Simulation summary

1. Au3La4Li (P4/mmm): DFT-PBEsol bulk modulus 48 GPa
2. Ca2CdO3 (Immm): DFT-PBEsol orientationally averaged effective hole mass (harmonic average) 1.095 m₀, Hill shear modulus 66.16 GPa, VRH-averaged elastic modulus E 168.4 GPa, Poisson's ratio (Hill) 0.272, longitudinal sound velocity v_l (polycrystalline) 6.493 km s⁻¹
3. Br8MgPb2Zn (C2/m): r²SCAN+D3(BJ) (remark: without LO-TO splitting) top zone-centre optical mode 226 cm⁻¹
4. Al4Ir2Pt (R-3m): DFT-PBEsol (remark: without LO-TO splitting) top zone-centre optical mode 372 cm⁻¹
5. Al3GaN6Sc2 (P3m1): r²SCAN+rVV10 formation energy from the elements -1.5 eV atom⁻¹
6. AuCuRb2Se2 (C2/m), +2% uniaxial strain along [001]: DFT-r2SCAN (remark: without LO-TO splitting) top zone-centre optical mode 308 cm⁻¹
7. AlMnMo (I4mm): DFT-HSE06 calculated electronic band gap 0.0 eV
8. Cd2F6Mg (P-31m): rMS-RPBEl orientationally averaged effective hole mass (harmonic average) 2.046 m₀
9. KNaS2Zn (P3m1): DFT-r2SCAN average volume per atom 24 A^3/atom
10. LaHfNbO6 (P-31c), +1% biaxial strain in the (0001) plane: DFT-r2SCAN calculated electronic band gap 4.2 eV
11. CsGaS2 (C2): DFT-HSE06 calculated E_g^dir 4.173 eV
12. Si2TaTi (P2/m): r²SCAN+SOC D(E) averaged from about 0.2 eV below to about 0.2 eV above E_F 0.696 states/eV per atom, ⟨v_F⟩ 4.561 10⁵ m/s
13. F6HgSn (R-3): DD-r²SCANH calculated E_g^dir 7.306 eV
14. LaYS2 (R3m): DFT-PBEsol direction-averaged ρλ 36.78 10⁻¹⁶ Ω m², bulk resistivity × MFP, basal plane 31.48 10⁻¹⁶ Ω m², ρ_0λ along c 55.43 10⁻¹⁶ Ω m², Poisson's ratio (Hill) 0.264, longitudinal sound velocity v_l (polycrystalline) 5.414 km s⁻¹, transverse acoustic velocity v_T in polycrystalline form 3.066 km s⁻¹
15. ordered Rb0.5K1.5Se (P-4m2): PET-OMAD-S (machine-learned potential) Hill shear modulus 6.62 GPa, VRH-averaged elastic modulus E 17.56 GPa, elastic stiffness coefficient c11 25.43 GPa, elastic stiffness coefficient c12 13.40 GPa, elastic stiffness coefficient c13 11.71 GPa, elastic stiffness coefficient c33 27.37 GPa
16. HfV2N3 (P-6m2): MS2 D(E) averaged from about 0.4 eV below to about 0.4 eV above E_F 0.367 states/eV per atom
17. AgPd5Se (P4/mmm): optB88-vdW average volume per atom 17 A^3/atom
18. O6Ti2W (C2): DFT-PBEsol mean interatomic distance between titanium and its 4 nearest neighbouring atoms 1.839 angstrom
19. CuTaTi (P4/nmm), at 3 GPa: DFT-PBEsol calculated electronic band gap 0.0 eV
20. CaGa3Zn (I-4m2): HSE12 average volume per atom 19 A^3/atom
21. L12 MnNi3, +2% uniaxial strain along [001]: HISS calculated electronic band gap 0.0 eV [experiment: unstrained MnNi3 (ordered fcc, Pm-3m): band gap = 0 eV (metallic, no gap)]
22. β-KrF2 (P42/mnm), at 1 GPa: BEEF-vdW wavenumber of the lowest-lying optical phonon at the Brillouin zone centre (negative if imaginary) 38.57 cm⁻¹
23. AlGa3N2PSb (Cm): HISS (remark: doubtful: the cell isn't fully relaxed) calculated electronic band gap 0.0 eV
24. AsSc2Te (P63/mmc): SCAN (remark: doubtful: it includes the strain energy of another functional's geometry) formation energy from the elements -1.5 eV atom⁻¹
25. P2Pb2Te5 (P-3m1): r²SCAN+rVV10+SOC formation energy from the elements 0.0 eV atom⁻¹
26. ordered Mg0.2Cd0.8S (I-4m2): WC calculated electronic band gap 1.5 eV
27. AsIn3NP (P3m1), at 2 GPa: rMS-RPBEl D(E) averaged from about 0.2 eV below to about 0.2 eV above E_F 0.110 states/eV per atom
28. HgMg2Se5Zn2 (R3m): DFT (LDA) calculated E_g^dir 0.507 eV
29. LiSr2AgO4 (P4/mmm), +1.5% uniaxial strain along [001]: DFT-HSE06 (remark: without LO-TO splitting) top zone-centre optical mode 605 cm⁻¹
30. HfMg4O8Sn (F-43m): DFT-r2SCAN calculated E_g^dir 3.359 eV
31. K2Ca2SbBi (P4mm): AK13 (remark: doubtful) orientationally averaged effective hole mass (harmonic average) 4.175 m₀
32. ordered Ta0.5Nb0.5Cr2 (F-43m): DFT-r2SCAN calculated electronic band gap 0.0 eV